Computed values

## Zr5S2 (C2/c), (001) surface, 15.9 Å film
DFT (PBEsol) results
γ_surf: 1.77 J m⁻²

## cubic Y2NiZn(110) surface (Fm-3m), 12.1 Å film
DFT (LDA) results
remark: doubtful: it includes the strain energy of another functional's geometry
γ_surf: 1.41 J m⁻²